First-principles data

When the N_O–In_Zn pair in ZnO (zinc oxide) (charge 0, atom: In with 1 N at 2.04 Å and 3 O at 2.09 Å, part of the defect) is calculated with PBEsol ΔSCF on r²SCAN geometries (remark: such values missed their lab check, which had only other elements), the In 3d core-level binding energy shift relative to substitutional In on the Zn site in charge state +1 is -0.93 eV.